DFT results

1. unsupported 7-cation-layer Hf$_{0.5}$Zr$_{0.5}$O$_{2}$ (011) slab cleaved from the centrosymmetric orthorhombic Pbcn phase, indexing cell: 4.9 × 5.7 × 5.2 Å, cation order: alternating Hf/Zr planes, adsorbates: none: r2SCAN+rVV10 (remark: the same calculation in HSE06 missed its lab check; the k-mesh can miss a band edge) IP (bulk VBM, higher-vacuum-level side) 7.94 eV, IE from the bulk valence band edge (lower-E$_{vac}$ face) 7.69 eV
2. CH3CHCH adsorbed on Mo(321): RPBE//rev-vdW-DF2 (remark: the same calculation in rev-vdW-DF2 missed its lab check; some starts fell apart, so it may be short-lived) E$_{form}$ using CH$_{4}$ gas and H$_{2}$ gas as references 2.72 eV
3. gaseous W(CO)3(N2)⁻, doublet, anion of: tricarbonyl(dinitrogen)tungsten: ωB97X-D3(BJ) center-to-ligand d$_{min}$(W–C) 1.918 angstrom, largest W–C separation between centre and ligand 1.945 angstrom, center–ligand internuclear distance R(W–N) 2.099 angstrom, smallest angle subtended at tungsten by two bonded carbon atoms 84 °, widest C–W–C angle 85 °, smallest C–W–N bond angle 118 °
4. B in place of one W atom 4.6 Å below the W(100) surface, B relaxes off the site: BEEF-vdW on rescaled rev-vdW-DF2 geometries (remark: the same calculation in rev-vdW-DF2 missed its lab check on pure metals) formation energy of substitutional B at the W site relative to BH$_{3}$(g) − 3/2 H$_{2}$(g) and W(s) 2.18 eV